[GGA-PBE] SnSeTe, isolated sheet, 2L, θ = 180°, Te atop Sn (remark: doubtful): work function φ = 5.6 eV
[r²SCAN+rVV10] NbS2, isolated sheet, parallel-stacked bilayer, S on top of Nb: near-Fermi-level density of states (DOS, window half-width ≈ 0.2 eV) = 0.872 states/eV per atom, bilayer E_bind per unit area = 0.345 J/m²
[PET-OMat-S (machine-learned potential)] InTlCu2Se2S2 (C2), 1:1 superlattice: Voigt–Reuss–Hill shear modulus = 20.52 GPa, VRH Young's modulus = 54.59 GPa, frequency of the highest optical mode at Γ in the computed cell = 273.0 1/cm, Poisson's ratio (Hill) = 0.330, polycrystalline longitudinal sound velocity = 3.749 km/s, polycrystalline transverse sound velocity = 1.888 km/s
[GGA-PBE] NbTaAsP (Pm), 2:2 superlattice: average nearest-neighbor distance around Nb (CN = 6) = 2.588 Å, average nearest-neighbor distance around Ta (CN = 6) = 2.588 Å
[r2SCAN meta-GGA] SnMgSi2N4 (Cm): average volume per atom = 12 Å3/atom
[DFT-LDA] B2CTe, isolated sheet, parallel-stacked bilayer, B on top of Te: near-Fermi-level density of states (DOS, window half-width ≈ 0.2 eV) = 0.225 states/eV per atom
[GGA-PBE] PdNiCo2Si3Ge (Pm), 2:2 superlattice: enthalpy of formation = -0.4 eV/atom
[DFT-LDA] Bi2Te3, isolated sheet, bilayer, 180° twist, Te on top of Te: calculated minimum direct energy gap = 0.882 eV